1. Sr₁₀As₂S₇ [P2₁/c]: r2SCAN calculated density 3.72 g/cm³, energy above the convex hull of competing phases 20 meV atom⁻¹, E_coh 4.48 eV/atom
2. BaSr₃Ga₂Nb₂O₁₂ [P4₂/mcm]: r2SCAN calculated density 6.10 g/cm³, energy above the convex hull of competing phases 3 meV atom⁻¹, E_coh 5.97 eV/atom